First-principles data

Formula  Symmetry  Case  Theory  Calculated band gap [eV]  experiment
Au₃AgZn₄(112̄0) slab  R3̄m, No. 166  4.4 Å thick layer  r²SCAN  0.00  -
BaZnP  -  (010) surface slab, ~12 Å thick, indexed on the ordered crystal's axes, outermost Zn replaced by Cu  HSE06  0.89  -
GdScGe(100) slab  I4/mmm, No. 139  4.2 Å thick layer  HSE12s  0.00  -
SiTe  C2, No. 5  two-dimensional crystal, 1L nanosheet  r²SCAN+rVV10  0.74  bulk SiTe (amorphous): optical gap = 1.24 eV (mobility edge to mobility edge transition, pump-probe reflectivity)
ordered RuNi₃Si₁.₅Ge₀.₅  Pm, No. 6  -  PBEsol  0.00  -
Fe₃Pt₄In  Pmmm, No. 47  -  HSE06  0.00  -
BaPb₃SeS₃  I4/mmm, No. 139  -  PBEsol  0.72  -
HfCoSi₃  Cmmm, No. 65  -  HSE06  0.00  -
AgCuAl₄  P3m1, No. 156  -  r²SCAN  0.00  -
TaVCo  Ima2, No. 46  -  HSEsol  0.00  -
BaPdS₂  Cmcm, No. 63  -  ωB97X  5.71  -
Ti₅NbIr₆(001) slab  Immm, No. 71  12.2 Å thick layer  PBEsol  0.00  -
ordered Sc₅Sn₀.₅Si₀.₅Se₄  P4/m, No. 83  -  WC  0.00  -
Cd₃S₂Te(101̄0) slab  P6₃mc, No. 186  11.1 Å thick layer  HISS  1.83  -
Ti₂Cr₂C₃(101̄1) slab  R3̄m, No. 166  5.1 Å thick layer  r²SCAN  0.00  -
ScPd(010) slab  Cmcm, No. 63  9.8 Å thick layer  HSE06  0.00  bulk ScPd (CsCl type, Pm-3m): band gap = 0 eV (a metal, no gap)
InSb5Se4Te5  Cm  -  HSE06+D3  0.55  -
RhPtCu₂(112̄0) slab  R3m, No. 160  8.0 Å thick layer  PBEsol  0.00  -
LaCuAuGe2  I-4m2  (100) surface, 4.3 Å film  r²SCAN+rVV10+SOC  0.00  -
HfO₂(001) slab  Pbcn, No. 60  10.4 Å thick layer  HSEsol+SOC  5.13  bulk HfO2 (phase not stated): band gap = 5.6 eV
Ga₃N₂P(101̄0) slab  P31m, No. 157  10.2 Å thick layer  r²SCAN  1.59  -
Ca₂ScTaO₆  Fm3̄m, No. 225  -  HLE16  3.30  -
Pd₂Au₆Al  -  (100) surface slab, ~14 Å thick, indexed on the ordered crystal's axes, outermost Au replaced by Ag  HSE06  0.00  -
BaNiGe  -  (001) film, about 8 Å thick (on the ordered crystal's own axes), with Si for the outermost Ge  HSE06  0.00  -